Calculated properties

1. tetragonal ordered Al$_{0.5}$Ga$_{0.5}$P in P$\bar{4}$m2: LDA (remark: without LO-TO splitting) highest Γ-point phonon frequency 440 cm-1
2. trigonal ordered GaAs$_{0.5}$Sb$_{0.5}$ in P3m1: PET-MAD-S 1.6 (machine-learned potential) (remark: without LO-TO splitting) highest Γ-point phonon frequency 253 cm-1
3. germanium(II) selenide (GeSe), 2D sheet: PBE (remark: without LO-TO splitting) highest Γ-point phonon frequency 232 cm-1
4. cubic ruthenium silicide RuSi$_2$ in Fm$\bar{3}$m, lattice parameters set to CoSi$_2$ values: PBEsol (remark: without LO-TO splitting) highest Γ-point phonon frequency 397 cm-1
5. tetragonal intermetallic CuAl in P4/mmm, lattice parameters set to TiAl values: PBEsol (remark: without LO-TO splitting) highest Γ-point phonon frequency 139 cm-1
6. cubic cesium cadmium mercury chloride Cs$_2$CdHgCl$_6$ in Fm$\bar{3}$m: PET-MAD-S 1.6 (machine-learned potential) (remark: without LO-TO splitting) highest Γ-point phonon frequency 279 cm-1
7. Zn2SeTe in P3m1, at 4 GPa: Stillinger-Weber (force field) (remark: without LO-TO splitting) highest Γ-point phonon frequency 328 cm-1
8. SnO2 in P3221: PBE+U (remark: without LO-TO splitting) highest Γ-point phonon frequency 708 cm-1; vs experiment: SnO2 (rutile, P42/mnm): highest zone-centre phonon = 776 cm⁻¹ (single crystal, B2g, Raman)
9. rhombohedral Na$_2$HCl in R$\bar{3}$m: PBEsol+D3(BJ) (remark: without LO-TO splitting) highest Γ-point phonon frequency 698 cm-1
10. tetragonal ordered ZnS$_{0.5}$Se$_{0.5}$ in P$\bar{4}$m2, uniaxially strained by -1% along [100]: Stillinger-Weber (force field) (remark: without LO-TO splitting) highest Γ-point phonon frequency 443 cm-1
11. orthorhombic In$_2$Au$_2$SbAs$_2$P in Pmm2: PET-OMat-S (machine-learned potential) (remark: without LO-TO splitting) highest Γ-point phonon frequency 327 cm-1
12. beta-tin elemental silicon: GFN1-xTB (tight binding) (remark: without LO-TO splitting) highest Γ-point phonon frequency 298 cm-1; vs experiment: Si (Fd-3m): highest zone-centre phonon = 523 cm⁻¹ (298 K, Raman scattering)
13. cubic magnesium gallium carbide Mg$_3$GaC in Pm$\bar{3}$m: PET-MAD-S 1.6 (machine-learned potential) (remark: without LO-TO splitting) highest Γ-point phonon frequency 564 cm-1
14. Ga2PAs in R3m, on the lattice of In2PAs: PBEsol (remark: without LO-TO splitting) highest Γ-point phonon frequency 256 cm-1
15. tetragonal intermetallic AuIn$_3$ in P4/mmm: PBE (remark: without LO-TO splitting) highest Γ-point phonon frequency 97 cm-1
16. chalcopyrite lithium selenoindate: PBE (remark: without LO-TO splitting) highest Γ-point phonon frequency 328 cm-1